Calculated properties

DFT-r2SCAN gives Ni<sub>2</sub>Be<sub>2</sub>Si (space group P-4c2) a formation energy from the elements of -0.14 eV atom⁻¹. DFT-r2SCAN gives Ta<sub>2</sub>Ni<sub>9</sub>Zn (space group P4/mmm) a mass density of 11.34 g/cm^3, an energy relative to competing phases of 8 meV/atom, a cohesive energy per atom of 5.22 eV atom⁻¹ and a total DOS at the Fermi energy of 0.10 per eV per atom. r2SCAN+U+rVV10 predicts that Rb<sub>2</sub>MoCl<sub>4</sub> (space group P4/mmm) has a volume of 32.5 Å³ per atom. r2SCAN+rVV10 gives TlTe<sub>3</sub> (space group P4/mbm) a net spin moment of 0.00 μB per atom. DFT-r2SCAN predicts that jacutingaite (HgPt<sub>2</sub>Se<sub>3</sub>) has a formation energy from the elements of -0.43 eV atom⁻¹. r2SCAN+U predicts that Ca2MoCl6 (space group Imma) has a formation energy from the elements of -2.07 eV atom⁻¹. the learned potential PET-MAD, at its own relaxed structure and not DFT's predicts that Nb2I7Br (space group Cc) has a volume after relaxation with a machine learning potential of 36.60 Å³ per atom, a ML-potential energy of formation for structures optimised with the same potential of -0.605 eV atom⁻¹ and a ΔE<sub>MLIP</sub> vs. competing phases (all phases MLIP-relaxed) of 42 meV/atom. DFT-HSE06 predicts that K<sub>2</sub>Au<sub>2</sub>SnS<sub>4</sub> (space group P-1) has a theoretical energy gap of 2.67 eV. Experimentally, K2Au2SnS4 (P-1) has a band gap of 2.75 eV (triclinic). r2SCAN+rVV10 predicts that potassium pentafluorobismuthate(III) (space group Pnma) has a formation energy from the elements of -2.88 eV atom⁻¹. DFT-HSE06 predicts that TaSCl<sub>3</sub> (space group P-42<sub>1</sub>m) has a theoretical energy gap of 3.29 eV. r2SCAN+rVV10 gives barium hydride iodide (space group P4/nmm) a mass density of 5.16 g/cm^3, an energy relative to competing phases of -51 meV/atom and a cohesive energy per atom of 3.47 eV atom⁻¹. In experiments on it, the density is 4.8 g/cm³ (PbClF type, 298 K). DFT-r2SCAN predicts that Zr<sub>13</sub>Co<sub>8</sub>Au<sub>6</sub>Sn<sub>13</sub> (space group R3) has a formation energy from the elements of -0.58 eV atom⁻¹. DFT-PBE gives Cs2GaAlS4 (space group C2) a net spin moment of 0.00 μB per atom. DFT-r2SCAN gives KBaFe<sub>4</sub>As<sub>4</sub> (space group Cmmm) a formation energy from the elements of -0.54 eV atom⁻¹. DFT-r2SCAN gives RbNbO(AsO<sub>4</sub>)Cl (space group P4/nmm) a net spin moment of 0.00 μB per atom. DFT-PBE gives Ni₅ZnB₄ (nickel zinc boride) (space group C2/m) a shear modulus μ of 89 GPa and an E of 235 GPa.